Calculated properties

## aqueous oxidation of the Ge-H bond of GeH(SiH3)2-H (a SiGe cluster model) by H2O2 with HCl, +3 explicit H2O, [preassociated etchant] = 1 M, one-step oxidation
ωB97M-V/C-PCM//B3LYP-D4 results
remark: this method missed its lab check
reactant-complex free energy at 25 °C, referenced to the free reactants: 40.2 kJ/mol
Gibbs free energy of the transition state (Ge–O and H–O formation, Ge–H and O–O cleavage) relative to the separated reactants at 25 °C: 131.8 kJ/mol
G(product complex) − G(separated reactants) at 25 °C: -369.0 kJ/mol

## Mo atom inserted into amorphous SrTiO3, energetically preferred site of each cell, arithmetic mean over cells
PBEsol on r²SCAN geometries results
remark: not checked against measurements; a learned potential made the glass
(+1/0) CTL above the VBM: 2.41 eV

## GaN (wurtzite), Ca content 16.7% and Si content 16.7% of cation sites, (0001) thin film, -2% epitaxial strain, one Ga32Ca8Si8N48 SQS supercell, lowest unconstrained path found for ferroelectric switching of 48 f.u.
r²SCAN+rVV10 results
volume per cation at the transition state: 23.46 Å^3
transition-state c/a ratio: 1.703
calculated Eg (at the transition state): 1.84 eV

## gaseous ScCl2(OtBu), name: (tert-butoxo)dichloroscandium
binary-encounter-Bethe (BEB) theory on Hartree-Fock orbitals with an ωB97M-V threshold results
remark: not checked against measurements
total electron-impact ionization cross section at 100 eV: 20.3 Å²
total electron-impact ionization cross section at 200 eV: 16.2 Å²
total electron-impact ionization cross section at 500 eV: 9.56 Å²
total electron-impact ionization cross section at 1000 eV: 5.81 Å²

## monoclinic gallium(III) oxide, Ir dopant on a Ga site, gallium site having 6 oxygen neighbours, mean distance 2.00 Å, excess of spin-up over spin-down worth 1 μB at charge +1 and 0 μB at charge 0
r²SCAN + one-dimensional multiphonon theory with HSE06 coupling results
remark: other routes probably dominate; such values missed their lab check badly, and real capture can be far faster
electron capture cross section by direct multiphonon emission at 300 K for the defect in charge state +1: 1.7e-17 cm²

## NH3 adsorbed on the Ru(0001) surface precovered with 11.8 × 10^14 F atoms/cm², 1.02 nm² of surface per periodic cell
rev-vdW-DF2 results
shortest N-Ru distance (adsorbate N, surface Ru): 2.13 angstrom
length of the N–H bond in the adsorbed state: 1.03 angstrom

## hydroxylated monoclinic HfO2(-111), with 2.3 terminal OH and 2.3 bridging OH per nm², band of the Hf-O stretch of O bonded to two Hf and Ru (mixed with the antisymmetric Hf-O stretch of O bonded to three Hf and Ru; Ru-O stretch of O bonded to two Hf and Ru; the higher in wavenumber of 2 such; one mode per cell) at the reacting site after the step O-H* + RuCp2 → O-Ru(C5H5)* + CpH, 1.3 nm² cell
rev-vdW-DF2 results
remark: not checked against measurements; the product may have lower forms; less sure, as it couples to atoms that were held
surface-normal component of the infrared intensity per cell: 30 km/mol

## ZrO2:Be (Pca2₁, 3.12% cation-site substitution, 1.56% of O sites vacant for charge balance), (111) film, +2% biaxial strain, Zr31BeO63 SQS cell, homogeneous polarization switching via the tetragonal phase
HSE06 on r²SCAN+rVV10 geometries results
calculated Eg (at the transition state): 5.48 eV

## amorphous In-Ga-Zn oxide (In:Ga:Zn = 4:1:1), O atom (bonded to 2 In, 1 Ga and 1 Zn; 3.05 Å from the defect) at an O vacancy (charge +2; the missing O was bonded to 4 In; nearest metals In at 2.0 Å, In at 2.6 Å, In at 2.6 Å, In at 2.7 Å and In at 3.6 Å)
HSE06 on r²SCAN geometries results
remark: such values missed their lab check; a learned potential made the glass; includes a lasting rearrangement of the glass
¹⁷O quadrupole coupling constant (C_Q): 3.06 MHz

## InAlP2 (space group P-4m2), Ce dopant on an Al site
r²SCAN with HSE06 band edges results
remark: not checked against measurements
highest thermodynamically stable charge state: 1 e
lowest stable defect charge state: 0.00 e

## bixbyite yttria, pair made of a Hf dopant on an Y site and a Hf dopant on an Y site, charge -1, spin 1/2, on the Y site with 6 O at a mean 2.28 Å and the Y site with 6 O at a mean 2.28 Å, about C1 symmetry, nucleus: Y with 6 O at 2.22 to 2.40 Å, 3.8 Å from the atom with the most spin
PBEsol on HSE06 geometries results
remark: hardly checked against measurements for such a metal; the orbital term is left out, and may be large; the isotropic part lacks core polarization
⁸⁹Y isotropic hyperfine coupling constant: -27.7 MHz
anisotropic ⁸⁹Y hyperfine parameter b (A∥ = a + 2b): -2.85 MHz

## hexagonal boron nitride, pair made of a N monovacancy and a C dopant on a B site, at the measured lattice, charge -1, spin 1/2, about C1 symmetry, nucleus: B with 2 N at 1.44 to 1.54 Å and 1 C at 1.71 Å, 1.71 Å from the atom with the most spin
HSE06 hybrid DFT results
remark: this charge is never the stable one; in a test radical the isotropic part was over 25% off the all-electron value
a_iso(¹¹B): -25.2 MHz
¹¹B anisotropic hyperfine constant b (A∥ = a + 2b): 2.07 MHz

## amorphous In-Ga oxide (In:Ga = 1:5), Ga atom (with a share of the trapped electrons; neighbours O at 1.89, 1.90 and 1.92 Å; nearest metal In at 2.66 Å; 1.52 Å from the defect) at an O vacancy (charge 0; the missing O was bonded to 1 In and 2 Ga; nearest metals Ga at 1.5 Å, In at 1.8 Å, Ga at 2.3 Å, Ga at 3.2 Å and Ga at 3.4 Å)
r2SCAN meta-GGA results
remark: such values missed their lab check; a learned potential made the glass
⁷¹Ga quadrupole coupling constant (C_Q): 21.9 MHz
electric field gradient asymmetry parameter: 0.71

## V_OH defect (one H inside an O vacancy) in a-In-Ga-Zn-O with In:Ga:Zn = 3:2:1, site average
r²SCAN + transition-state theory results
remark: a learned potential made the glass; not checked against measurements; in r2SCAN it would probably ionise first at some sites
log₁₀ Γ (Γ in s⁻¹), minimum-barrier H hop between metal sites, charge +1, T = 100 °C: -7.7
log₁₀ Γ (Γ in s⁻¹), minimum-barrier H hop between metal sites, charge +1, T = 250 °C: -1.7

## the reaction SiH4* → SiH3* + H* on Ni-terminated δ-Ni2Si(100) (axes b < a < c) precovered with 2.9 CH2CHCH2 per nm², 1.05 nm² cell
harmonic transition-state theory on RPBE//rev-vdW-DF2 results
remark: the layer rearranges into a higher form than its reference, and a lower one may exist; no saddle was found on the path
base-10 logarithm of the per-site reverse rate constant in s⁻¹ at 300 °C and unit coverages: 12.6
log₁₀ of the reaction probability per gas-surface collision at 300 °C, without blocking by the layer: -0.1

## SiI2N(C(CH3)(NCH(CH3)2))(CH(CH3)2) adsorbed on Ni/Si-terminated NiSi(010) (axes b < a < c)
rev-vdW-DF2 results
remark: some starts fell apart, so it may be short-lived
length of the N–Si bond in the adsorbed state: 1.73 angstrom
maximum Si-I bond length within the adsorbate: 2.65 angstrom

## bilayer of WSiGeN4 (N-Ge-N-W-N-Si-N from the bottom) on WSi2N4 in AbBcBbA CbBaBbC stacking, stacking listed bottom to top, anions in uppercase, layers strained to a common in-plane lattice constant
HSE06-D3(BJ) on r²SCAN+rVV10 geometries results
remark: not checked against measurements
out-of-plane potential difference (top minus bottom, in vacuum): 546.7 mV

## bixbyite In2O3 (space group Ia-3), N on O's site next to interstitial H, net spin 1 μB at charge +3 and 0 μB at charge +2, in a metastable form at charge +3
HSE06 hybrid DFT results
remark: it has rearranged away from the named sites; one charge is never the lowest (negative U); the pair isn't bound at some charges; such values missed their lab check
structural relaxation energy of the q = +3 state from the atomic positions of the q = +2 state: 1.18 eV
structural relaxation energy of the q = +2 state from the atomic positions of the q = +3 state: 1.38 eV

## an O vacancy with added 2 H near the interface of orthorhombic Hf0.5Zr0.5O2(100) on amorphous Al2O3, 0.7 Å into the amorphous Al2O3 from interface 1
HSE06 hybrid DFT results
remark: one site in one model; the passivant doesn't stay bonded at the defect
net spin polarization N↑ − N↓ in charge state +4: 0.00 Bohr magnetons

## second transition state in the aqueous oxidation of the Ge-Ge bond of Ge(GeH3)2(OH)-GeH3 (a cluster model of germanium) by H2O2 with F⁻, 3 further explicit waters, etchant at 1 mol/L, its parts already together, multistep oxidation; at this point: Ge-O forms, Ge-Ge breaks, O-O breaks and H transfer
B3LYP-D4/C-PCM results
d(Ge–Ge) for the bond to the leaving group: 2.618 angstrom
imaginary frequency magnitude: 474 cm-1

## tetragonal STO, W dopant on a Ti site, charge +1, spin 1/2, about C1 symmetry, nucleus: Ti with 6 O at 1.88 to 2.02 Å, 3.92 Å from the atom with the most spin
r²SCAN on HSE06 geometries results
remark: some of the distortion may be the host's own
spin density integrated over the atom's Voronoi cell: 0.092 electrons

## amorphous ternary oxide containing gallium and zinc in a mole ratio of 1 to 2, Ga atom (bonded to 4 O; 2.56 Å from the defect) at interstitial H (charge -1; as a hydroxyl; nearest metals Zn at 2.4 Å, Ga at 2.6 Å, Zn at 2.6 Å, Ga at 2.6 Å and Zn at 3.0 Å)
r2SCAN meta-GGA results
remark: not checked against measurements; a learned potential made the glass; metals trap two of the electrons, and in HSE06 such forms are almost never as stable as charge +1; without the cell's charged background, about 0.2 eV higher per unit of positive charge; with the core hole its sign may differ
initial-state contribution to the Ga 1s binding energy shift from the average over Ga atoms in the defect-free film: 0.29 eV
initial-state Ga 1s core-level binding energy shift relative to the same atom in the defect-free structure: 0.07 eV

## otherwise clean InN(10-10), reaction H* + H* → H2(g) (recombinative desorption) at two top atoms that face each other across a trough (In-H and N-H), 1.61 nm² cell
transition-state theory on r²SCAN+rVV10 results
remark: this method missed its lab check on barriers
log10 of the rate coefficient for crossing the barrier, in s⁻¹, at 400 °C: 2.0
log10 of the rate coefficient for crossing the barrier, in s⁻¹, at 550 °C: 4.0
log10 of the rate coefficient for crossing the barrier, in s⁻¹, at 700 °C: 5.4

## nickel monoaluminide (space group Pm-3m), interstitial He (He_i) diffusion, helium pressure of 1 bar, dilute limit assumed, ignoring compound formation
RPBE + harmonic transition-state theory on rescaled r²SCAN geometries and vibrations results
remark: not checked against measurements; rough, as the barrier is comparable to kT
common logarithm of the permeability coefficient in atoms per metre per second at 100 °C: -49.4
common logarithm of the permeability coefficient in atoms per metre per second at 400 °C: -19.9
common logarithm of the permeability coefficient in atoms per metre per second at 800 °C: -6.2